DFT results

When hexagonal close-packed Ni (started as hcp) is calculated with EAM (force field), the structural energy difference ΔE relative to the fcc phase is 20.44 meV atom⁻¹. When body-centered cubic Au is calculated with PBE+D3(BJ)+SOC (remark: doubtful: it includes the strain energy of another functional's geometry), the structural energy difference ΔE relative to the fcc phase is 27.71 meV atom⁻¹. When Al (Cmcm) is calculated with PET-OMAD-S (machine-learned potential), the structural energy difference ΔE relative to the fcc phase is 78.33 meV atom⁻¹. When hcp Pd (P63/mmc) is calculated with WC (remark: doubtful: it includes the strain energy of another functional's geometry), the structural energy difference ΔE relative to the fcc phase is 32.16 meV atom⁻¹. We ran GFN1-xTB (tight binding) on Pt (Im-3m) and found that its structural energy difference ΔE relative to the fcc phase is 5.36 meV atom⁻¹. We ran AM05 on bcc Ir (remark: doubtful: it includes the strain energy of another functional's geometry) and found that its structural energy difference ΔE relative to the fcc phase is 696.0 meV atom⁻¹. We ran MACE-MPA-0 (machine-learned potential) on Mn (Fm-3m) (started as Fmmm) and found that its structural energy difference ΔE relative to the fcc phase is 0.00 meV atom⁻¹. We ran PBE+D3(BJ) on hcp Li (remark: doubtful: it includes the strain energy of another functional's geometry) and found that its structural energy difference ΔE relative to the fcc phase is 0.54 meV atom⁻¹. We ran GFN1-xTB (tight binding) on Ag (Cmcm) and found that its structural energy difference ΔE relative to the fcc phase is 51.10 meV atom⁻¹. We ran DFT-LDA on bcc W (remark: doubtful: it includes the strain energy of another functional's geometry) and found that its structural energy difference ΔE relative to the fcc phase is -510.9 meV atom⁻¹. We ran GFN1-xTB (tight binding) on 4H-Cu (P63/mmc) and found that its structural energy difference ΔE relative to the fcc phase is 0.24 meV atom⁻¹. We ran GGA-PBE on body-centered cubic Ru (remark: doubtful: it includes the strain energy of another functional's geometry) and found that its structural energy difference ΔE relative to the fcc phase is 517.8 meV atom⁻¹. When Ce (Im-3m) is calculated with SCAN (remark: doubtful: it includes the strain energy of another functional's geometry), the structural energy difference ΔE relative to the fcc phase is 289.4 meV atom⁻¹. We ran PET-OMat-S (machine-learned potential) on hcp Ca (P63/mmc) (started as Cmcm) and found that its structural energy difference ΔE relative to the fcc phase is 9.20 meV atom⁻¹.